V_O + 2 F near the a-HfO2/a-InGaZn4O7 interface, z = 6.7 Å into amorphous InGaZn4O7, with z = 0 at interface 1 by r2SCAN (remark: one site in one model; a lower structure may be missing; a nearby site is lower; a lower state of another sort isn't counted; not checked against measurements) => defect passivation energy, F2 molecule reference, mid-gap Fermi level of amorphous InGaZn4O7 (negative = energy released) -5.18 eV, passivation reaction energy using 2 HF as the source and giving off H2 (negative for exothermic), with EF at mid-gap of amorphous InGaZn4O7 0.46 eV
orthorhombic yttrium nickel germanide (YNiGe3) (#65), structure optimized with r2SCAN, axes chosen so that b > c > a by r2SCAN + Boltzmann transport with a constant relaxation time (remark: this method missed its lab check on Hall coefficients for a constant mean free path; a component's sign depends on the scattering that is assumed; so anisotropic that a polycrystal's value can lie far from the mean) => ordinary Hall coefficient R0 at 295 K in a weak field parallel to a (negative for electron-like carriers) 1.75 ×10⁻¹⁰ m³/C, ordinary low-field Hall coefficient RH for B ∥ b at 295 K (negative for electrons) 2.47 ×10⁻¹⁰ m³/C, 295 K low-field ordinary Hall coefficient (B along c, electrons negative, holes positive) 0.489 ×10⁻¹⁰ m³/C, ordinary ⟨RH⟩ (295 K, B → 0, orientation average) 1.57 ×10⁻¹⁰ m³/C
nitrogen-doped diamond (Fd-3m, 0.781% of C sites substituted, 1.4×10²¹ cm⁻³), neutral dopant in a 3m configuration, repeated periodically, cell clamped at the dopant-free r2SCAN lattice, SO coupling ignored by LAK on r2SCAN geometries (remark: not checked against measurements) => ΔE_VBM (doped minus undoped, host cores aligned) -0.008 eV, band-unfolding weight of the VBM state 97 %, N contribution to the valence band maximum 2.2 %, Ev(minority spin) − Ev(majority spin) 0.023 eV, change in CBM energy due to doping, with the host atom cores as reference -0.068 eV, spectral weight PKm(k) of the conduction band edge state 77 %
a-InGaZnO (In:Ga:Zn = 10:1:1), O atom (neighbours Ga at 1.85 Å (which has 4 O), In at 2.10 Å (6 O), In at 2.18 Å (6 O)), non-defective cell, melt-quench realization 2, spectrum broadened by 1 eV, photon energies calibrated using the experimental ZnO peak by LAK with a full core hole on r2SCAN geometries (remark: such values missed their lab check; a learned potential made the glass) => O K-edge XANES onset energy at σ = 0.25 Mb 531.91 eV, absorption-weighted mean photon energy ⟨E⟩ at the O K edge from 528 to 548 eV 538.40 eV, O K-edge XAS peak position (1st of 4 peaks) 533.7 eV, position of the 2nd of 4 oxygen K-edge absorption peaks 536.8 eV, photon energy at the 3rd of 4 O K-edge absorption maxima 540.8 eV, energy of the 4th of 4 peaks in the oxygen K-edge X-ray absorption spectrum 545.3 eV
gaseous Sn2(OiPr)2Cl2 in the saturated vapor over solid Sn2(OiPr)2Cl2, molecular crystal, space group P21/c, 2 formula units per primitive cell by r2SCAN-D4//rev-vdW-DF2 (remark: the same calculation in rev-vdW-DF2 missed its lab check on differences between like compounds; melting and decomposition are ignored; this method overstates metal-organics' vapor pressures, on average over tenfold; the molecule's bonding changes as it leaves the crystal) => mol. frac. at temp. where VP is 1 Torr 1
amorphous Al2O3 on amorphous InGa3Zn2O8, O atom (bonded to 1 H at 0.99 Å, 1 Ga at 1.96 Å and 1 Zn at 2.21 Å; bonded to the added H; 4.0 Å into the amorphous InGa3Zn2O8 from the interface) at W on Ga's site with added H (charge +3; spin moment 1 μB; 2.7 Å into the amorphous InGa3Zn2O8 from the interface) in a stack by HSE06 ΔSCF (remark: atoms' shifts narrowly missed their lab check; one small model of the interface; the mean of any spin-split line; includes a wider rearrangement of the stack; a lower structure may be missing) => change in the same atom's O 1s binding energy on introducing the defect 2.23 eV
the gas-phase ion-pair formation e⁻ + NbO2(OH) → NbO2⁺ + OH⁻ + e⁻ by CCSD(T)//ωB97X-D3(BJ) (remark: not checked against measurements; some of this molecule's thresholds have a large triples correction) => thermodynamic threshold (T = 0 K) 10.92 eV
[AsCl(OH)2] species in an aqueous medium, singlet, trigonal-pyramidal structure by ωB97M-V/SMD//B3LYP-D4 with no outer waters => IAO partial charge of As 1.27 e, intrinsic atomic orbital (IAO) partial charge of the Cl ligand -0.44 e, mean partial charge per coordinated hydroxide in the intrinsic atomic orbital basis -0.42 e, most positive IAO partial charge among the hydrogen atoms 0.408 e
hexagonal SrAu5 intermetallic (#191) by RPBE (remark: not checked against measurements) => SF, summed over both spins 23.8 Å⁻², mean Fermi velocity vF 9.83 ×10⁵ m/s, DOS at EF 0.359 states/(eV atom)
OH-adsorbed α-quartz SiO2 (0001) surface, 9.7 geminal silanol groups/nm², adsorbed without dissociation, 0.70/nm² by rev-vdW-DF2//r2SCAN+rVV10 (remark: the same calculation in r2SCAN+rVV10 missed its lab check) => ΔE_ads (negative means binding) -0.40 eV
an extra O atom in amorphous W4N, in one cell, at the highest saddle of the easiest endless path, with nearby atoms W 1.91, W 1.99, W 2.04 Å away by r2SCAN (remark: a learned potential made the glass) => imaginary vibrational frequency of O in the fixed host (lowest of three modes) 163 cm⁻¹, middle of the three O normal-mode frequencies in a rigid host 478 cm-1, oxygen vibrational wavenumber in the fixed host (highest of three modes) 736 cm-1
e + ZrI → Zr+ + I- + e (ion-pair production, gas phase) by PBE0-D3(BJ)//ωB97X-D3(BJ) (remark: not checked against measurements; a ground state's spin is unsure; an atom's spin-orbit lowering may be too small) => thermodynamic threshold (T = 0 K) 6.98 eV
amorphous Ga-Zn oxide (Ga:Zn = 5:1), Ga atom (neighbours O at 1.90, 1.91, 1.91, 1.97 and 2.01 Å; nearest metal Ga at 2.84 Å; 5.17 Å from the defect) at an O vacancy (charge +1; the missing O was bonded to 3 Ga; nearest metals Ga at 1.9 Å, Ga at 2.1 Å, Ga at 2.4 Å, Ga at 2.4 Å and Ga at 3.2 Å) by HSE06 on r2SCAN geometries (remark: not checked against measurements; a learned potential made the glass; this method's Ga and In couplings were 30 to 70% too small in two measured radicals; the isotropic part lacks core polarization; this form is never the stable one in HSE06) => ⁶⁹Ga isotropic hyperfine coupling constant 32.7 MHz, ⁶⁹Ga hyperfine tensor principal component with the smallest absolute value 30.1 MHz, ⁶⁹Ga hyperfine tensor eigenvalue of second-largest magnitude 30.6 MHz, largest-magnitude principal value of the ⁶⁹Ga hyperfine tensor 37.5 MHz
Ge(001)-(2×1) with all other surface sites capped by H, reaction SiH2Cl2(g) → SiHCl2* + H* (dissociative adsorption) at the two atoms of one dimer (bare Ge and bare Ge), surface supercell of 2.56 nm² by transition-state theory on HSE06-D3(BJ)//r2SCAN+rVV10 (remark: r2SCAN+rVV10 missed its lab check on barriers) => log10(rate/s⁻¹) per free site from the gas at 1 Torr, 300 °C 1.1, log10(rate/s⁻¹) per free site from the gas at 1 Torr, 400 °C 1.1, log10(rate/s⁻¹) per free site from the gas at 1 Torr, 500 °C 1.2, log10 of the rate constant in s⁻¹ from the adsorbed state at 300 °C 7.1, log10 of the rate constant in s⁻¹ from the adsorbed state at 400 °C 7.8, log10 of the rate constant in s⁻¹ from the adsorbed state at 500 °C 8.3
gas-phase dissociative electron attachment e⁻ + MoPhF5 → MoPhF4⁻ + F by r2SCAN-D4//ωB97X-D3(BJ) (remark: not checked against measurements) => thermodynamic threshold (T = 0 K) 0.85 eV
monoclinic hafnium dioxide, defect pair of lanthanum substituting for hafnium and an oxygen-site vacancy, O site, CN = 3 (Hf), d_avg = 2.08 Å, M = 1 μB (q = +2), 0 μB (q = +1) by HSE06 => mass-weighted structural difference ΔQ = (Σ mi ΔR_i²)^½ between charge states +2 and +1 3.50 amu^½ Å, max. atomic displacement, +2/+1 0.29 Å